Computed values

Al6AgNiTi4 (Imm2), neutral O interstitial defect, 24-atom simulation cell, with respect to the elemental phases
functional: SCAN+rVV10
remark: doubtful: it includes the strain energy of another functional's geometry
formation energy: -3.0 eV